CsNiO₂ (I4̄2d) was studied in r2SCAN+U, where its total magnetic moment per atom equals 0.00 μ_B/atom. Within HSE06 hybrid DFT, Rb₂PtBr₂Cl₃ (I4/mmm) is found to have a calculated bandgap of 0.00 eV. LiMnF4 (P21/c) was studied in r2SCAN+U, where its degree of spin polarisation of a current flowing in the best direction equals 0.0 %, its largest altermagnetic band splitting equals 0.00 eV, its mean altermagnetic spin-splitting energy ⟨ΔE⟩ equals 0.000 eV and its energy of the lowest non-altermagnetic order relative to the lowest altermagnetic order equals -2.0 meV per magnetic atom. Li2CuSiO4 (I-42m) was studied in r2SCAN meta-GGA, where its density equals 3.53 g/cm3 and its cohesive energy equals 5.08 eV per atom. Within HSE06 hybrid DFT, TlAuI₂ (Pnnm) is found to have a calculated bandgap of 3.31 eV. lutetium tantalate (P4/nbm) was studied in GGA-PBE, where its calculated direct band gap equals 1.78 eV. TiNbO₄ (Cmmm) was studied in r2SCAN meta-GGA, where its total magnetic moment per atom equals 0.14 μ_B/atom. Within r2SCAN meta-GGA, Ce₂MgNi₂ (P4/mbm) (remark: the magnetic order is undecided) is found to have a total magnetic moment per atom of 0.23 μ_B/atom. Within r2SCANh, ZnAlAsTe (Pmn21) is found to have a cell volume per atom of 25.4 Å³ per atom. Within r2SCAN meta-GGA, Hf₂NiS (P6₃/mmc) is found to have a formation energy of -0.92 eV per atom. FeRuTe₄ (P2/m) was studied in r2SCAN meta-GGA, where its density equals 8.32 g/cm3, its decomposition energy (negative if stable) equals 20 meV/atom and its cohesive energy equals 3.56 eV per atom. Within r2SCAN meta-GGA, MgCm₂TiO₆ (R3̄) is found to have a maximum local magnetic moment of 6.37 μB, a saturation magnetization of 0.00 T and an energy gain of the FM state over the most stable alternative spin configuration of -13 meV per magnetic atom. YbSn (P4/mmm) was studied in r2SCAN meta-GGA, where its shear elastic modulus equals 29.7 GPa and its tensile modulus equals 75 GPa. Within r2SCAN+rVV10, TlPbBr3 (Cmcm) is found to have a bulk modulus B of 25 GPa. Within r2SCAN meta-GGA, SrIr₂Ge₂ (P4/nmm) is found to have a calculated bandgap of 0.00 eV. CeU₂O₇ (Imm2) was studied in r2SCAN+U, where its cell volume per atom equals 12.6 Å³ per atom.